compound, space group, functional, result
monoclinic CsAc2(IO6)(O2), P2/m, r2SCAN, electron density-of-states effective mass 0.93 m0; electron effective density of states (Nc) at 300 K 2.3e+19 cm^-3; energy separation between the two lowest conduction bands 2.30 eV; hole effective mass 2.4 m0; hole density-of-states effective mass 4.1 m0; effective density of states in the valence band at 300 K 2.1e+20 cm^-3
triclinic C10H13ClN3O3P, P-1, r2SCAN+rVV10, electron density-of-states effective mass 8.9 m0; electron effective density of states (Nc) at 300 K 6.7e+20 cm^-3; energy separation between the two lowest conduction bands 0.04 eV; hole effective mass 11 m0; hole density-of-states effective mass 10 m0; effective density of states in the valence band at 300 K 7.9e+20 cm^-3
BeGa2I4, Cm, r2SCAN+rVV10, electron density-of-states effective mass 1.1 m0; electron effective density of states (Nc) at 300 K 3e+19 cm^-3; energy separation between the two lowest conduction bands 0.57 eV; hole effective mass 0.82 m0; hole density-of-states effective mass 0.93 m0; effective density of states in the valence band at 300 K 2.2e+19 cm^-3
monoclinic LuCuW2O8, P2/c, r2SCAN, electron density-of-states effective mass 4.9 m0; electron effective density of states (Nc) at 300 K 2.8e+20 cm^-3; energy separation between the two lowest conduction bands 0.00 eV; hole effective mass 3.1 m0; hole density-of-states effective mass 3.2 m0; effective density of states in the valence band at 300 K 1.4e+20 cm^-3
orthorhombic Ca2PtO4, Cmmm, r2SCAN, electron density-of-states effective mass 4.0 m0; electron effective density of states (Nc) at 300 K 2e+20 cm^-3; energy separation between the two lowest conduction bands 1.05 eV; hole effective mass 1.8 m0; hole density-of-states effective mass 2.1 m0; effective density of states in the valence band at 300 K 7.5e+19 cm^-3
KCrMo2O8, P-3m1, r2SCAN+U, electron density-of-states effective mass 3.4 m0; electron effective density of states (Nc) at 300 K 1.6e+20 cm^-3; CB1–CB2 separation within the CBM spin channel 0.01 eV; hole effective mass 5.0 m0; hole density-of-states effective mass 10 m0; effective density of states in the valence band at 300 K 8.3e+20 cm^-3
tetragonal Cd2SnCl8, I-42m, r2SCAN+rVV10, electron density-of-states effective mass 0.57 m0; electron effective density of states (Nc) at 300 K 1.1e+19 cm^-3; energy separation between the two lowest conduction bands 1.05 eV; hole effective mass 3.7 m0; hole density-of-states effective mass 6.2 m0; effective density of states in the valence band at 300 K 3.9e+20 cm^-3
orthorhombic BaLaAuTeSe2, Cmcm, r2SCAN+rVV10, electron density-of-states effective mass 1.3 m0; electron effective density of states (Nc) at 300 K 3.6e+19 cm^-3; energy separation between the two lowest conduction bands 0.06 eV; hole effective mass 0.62 m0; hole density-of-states effective mass 1.1 m0; effective density of states in the valence band at 300 K 3e+19 cm^-3
CsRb2Au3P2, R-3m, r2SCAN+rVV10, electron density-of-states effective mass 0.92 m0; electron effective density of states (Nc) at 300 K 2.2e+19 cm^-3; energy separation between the two lowest conduction bands 0.23 eV; hole effective mass 0.78 m0; hole density-of-states effective mass 2.1 m0; effective density of states in the valence band at 300 K 7.9e+19 cm^-3
Ca4AsSe2I, P2/m, r2SCAN+rVV10, electron density-of-states effective mass 0.54 m0; electron effective density of states (Nc) at 300 K 9.9e+18 cm^-3; energy separation between the two lowest conduction bands 1.49 eV; hole effective mass 0.58 m0; hole density-of-states effective mass 0.87 m0; effective density of states in the valence band at 300 K 2e+19 cm^-3
triclinic C14H9Cl2N, P-1, r2SCAN+rVV10, electron density-of-states effective mass 8.8 m0; electron effective density of states (Nc) at 300 K 6.6e+20 cm^-3; energy separation between the two lowest conduction bands 0.09 eV; hole effective mass 3.3 m0; hole density-of-states effective mass 3.0 m0; effective density of states in the valence band at 300 K 1.3e+20 cm^-3
orthorhombic La6BO6N3, Cmcm, r2SCAN, electron density-of-states effective mass 0.88 m0; electron effective density of states (Nc) at 300 K 2.1e+19 cm^-3; energy separation between the two lowest conduction bands 0.55 eV; hole effective mass 3.2 m0; hole density-of-states effective mass 5.2 m0; effective density of states in the valence band at 300 K 3e+20 cm^-3
cubic cesium dodecachloro-closo-dodecaborate (Cs2B12Cl12), Fm-3, r2SCAN+rVV10, electron density-of-states effective mass 0.76 m0; electron effective density of states (Nc) at 300 K 1.7e+19 cm^-3; energy separation between the two lowest conduction bands 1.96 eV; hole effective mass 7.0 m0; hole density-of-states effective mass 15 m0; effective density of states in the valence band at 300 K 1.5e+21 cm^-3
LiHgPS4, I-4, r2SCAN, electron density-of-states effective mass 0.54 m0; electron effective density of states (Nc) at 300 K 9.9e+18 cm^-3; energy separation between the two lowest conduction bands 1.06 eV; hole effective mass 1.2 m0; hole density-of-states effective mass 1.9 m0; effective density of states in the valence band at 300 K 6.4e+19 cm^-3
K2Ge3Cl8, C2/m, r2SCAN+rVV10, electron density-of-states effective mass 0.81 m0; electron effective density of states (Nc) at 300 K 1.8e+19 cm^-3; energy separation between the two lowest conduction bands 0.82 eV; hole effective mass 4.8 m0; hole density-of-states effective mass 8.8 m0; effective density of states in the valence band at 300 K 6.5e+20 cm^-3
monoclinic K2Cd3F8, C2/m, r2SCAN, electron density-of-states effective mass 0.61 m0; electron effective density of states (Nc) at 300 K 1.2e+19 cm^-3; energy separation between the two lowest conduction bands 3.30 eV; hole effective mass 7.3 m0; hole density-of-states effective mass 7.8 m0; effective density of states in the valence band at 300 K 5.4e+20 cm^-3
orthorhombic RbNaCu2I4, I222, r2SCAN+rVV10, electron density-of-states effective mass 0.99 m0; electron effective density of states (Nc) at 300 K 2.5e+19 cm^-3; energy separation between the two lowest conduction bands 0.78 eV; hole effective mass 1.7 m0; hole density-of-states effective mass 1.6 m0; effective density of states in the valence band at 300 K 5e+19 cm^-3
monoclinic Li3InBr6, C2/c, r2SCAN+rVV10, electron density-of-states effective mass 0.91 m0; electron effective density of states (Nc) at 300 K 2.2e+19 cm^-3; energy separation between the two lowest conduction bands 0.21 eV; hole effective mass 2.0 m0; hole density-of-states effective mass 3.7 m0; effective density of states in the valence band at 300 K 1.8e+20 cm^-3
full-Heusler Ba2AuSb, -, r2SCAN+rVV10, electron density-of-states effective mass 0.96 m0; electron effective density of states (Nc) at 300 K 2.4e+19 cm^-3; energy separation between the two lowest conduction bands 0.60 eV; hole effective mass 0.28 m0; hole density-of-states effective mass 1.6 m0; effective density of states in the valence band at 300 K 5e+19 cm^-3
SmTbY2N4, P2/m, r2SCAN, electron density-of-states effective mass 0.52 m0; electron effective density of states (Nc) at 300 K 9.3e+18 cm^-3; energy separation between the two lowest conduction bands 0.00 eV; hole effective mass 0.50 m0; hole density-of-states effective mass 1.1 m0; effective density of states in the valence band at 300 K 2.9e+19 cm^-3
monoclinic Ga4SnO8, C2/m, r2SCAN, electron density-of-states effective mass 0.28 m0; electron effective density of states (Nc) at 300 K 3.7e+18 cm^-3; energy separation between the two lowest conduction bands 2.87 eV; hole effective mass 4.6 m0; hole density-of-states effective mass 7.2 m0; effective density of states in the valence band at 300 K 4.9e+20 cm^-3
monoclinic PbTi(PO4)2, C2/c, r2SCAN, electron density-of-states effective mass 7.9 m0; electron effective density of states (Nc) at 300 K 5.6e+20 cm^-3; energy separation between the two lowest conduction bands 0.00 eV; hole effective mass 3.7 m0; hole density-of-states effective mass 4.9 m0; effective density of states in the valence band at 300 K 2.7e+20 cm^-3
orthorhombic InAlN2, Pmc21, r2SCAN, electron density-of-states effective mass 0.20 m0; electron effective density of states (Nc) at 300 K 2.3e+18 cm^-3; energy separation between the two lowest conduction bands 2.48 eV; hole effective mass 1.1 m0; hole density-of-states effective mass 2.0 m0; effective density of states in the valence band at 300 K 7e+19 cm^-3
orthorhombic rubidium triborate (RbB3O5), P212121, r2SCAN, electron density-of-states effective mass 0.57 m0; electron effective density of states (Nc) at 300 K 1.1e+19 cm^-3; energy separation between the two lowest conduction bands 1.06 eV; hole effective mass 13 m0; hole density-of-states effective mass 12 m0; effective density of states in the valence band at 300 K 1e+21 cm^-3